Computed values

| Crystal | Symmetry | Method | Result |
|---|---|---|---|
| CaZn5 | Cmcm | r2SCAN | interband imaginary permittivity ε″ at 3 eV 16; interband imaginary permittivity ε″ at 5 eV 4.4 |
| BiSc3N2 | P63/mmc | r2SCAN | reflectance at a wavelength of 450 nm 36 %; reflectance at a wavelength of 550 nm 53 %; reflectance at a wavelength of 633 nm 57 %; reflectance at a wavelength of 650 nm 59 % |
| SrAu6Ge | R-3m | r2SCAN | real dielectric function ε_1(633 nm) -5.6; optical dielectric constant (imaginary part, 633 nm) 20 |
| C16H12CdN10O6 | P-1 | r2SCAN+rVV10 | CBM effective mass 8.00 m0 |
| Nd4Cu2O7 | C2/m | r2SCAN | CBM effective mass 0.48 m0 |
| BaPd2Sn2 | C2/m | r2SCAN | atomic volume 25.3 A^3/atom |
| CdBeS2 | Pna21 | r2SCAN | ⟨q_Bader⟩(Cd) 0.94 e; ⟨q_Bader⟩(Be) 1.68 e; ⟨q_Bader⟩(S) -1.31 e |
| Rh2SiSb | Pmc21 | r2SCAN | calculated E_gap with SO coupling 0.00 eV |